First-principles data

formula; space group; functional; rise of the phonon-limited resistivity with temperature at 300 K in r2SCAN, with any correction for spin-orbit coupling [% per K]
ZrTe3 (zirconium tritelluride); P2_1/m; Ziman's formula (on r²SCAN's electron-phonon coupling, with PBEsol's spin-orbit correction); 0.348